DFT results

Q: What does r2SCAN meta-GGA give for At4 Eu1 O12 Pd1 (No. 5)?
A: The electrons per atom (filled shells, At 6p) is 2.1, the band centre from the Fermi level (filled shells, At 6p) is -7.77 eV, the electrons per atom (filled shells, O 2p) is 4.9 and the band centre from the Fermi level (filled shells, O 2p) is -5.21 eV.

Q: What does r2SCAN+U give for Fe2AlO2(BO3) (Pbam)?
A: The electrons per atom (filled shells, O 2p) is 5.1 and the band centre from the valence band top (filled shells, O 2p) is -5.32 eV.

Q: What does r2SCAN+rVV10 give for C₄H₆Cl₂CuN₂O₂ (No. 7)?
A: The electrons per atom (filled shells, N 2p) is 3.4, the band centre from the valence band top (filled shells, N 2p) is -5.74 eV, the electrons per atom (filled shells, H 1s) is 0.5, the band centre from the valence band top (filled shells, H 1s) is -6.94 eV, the electrons per atom (filled shells, Cl 3p) is 5.6 and the band centre from the valence band top (filled shells, Cl 3p) is -1.76 eV.

Q: What does r2SCAN meta-GGA give for Cs1 O18 P5 Ta2 (No. 2)?
A: The electrons per atom (filled shells, Cs 5p) is 6.0, the band centre from the valence band top (filled shells, Cs 5p) is -4.89 eV, the electrons per atom (filled shells, Ta 5d) is 2.3, the band centre from the valence band top (filled shells, Ta 5d) is -5.26 eV, the electrons per atom (filled shells, P 3p) is 1.1 and the band centre from the valence band top (filled shells, P 3p) is -5.61 eV.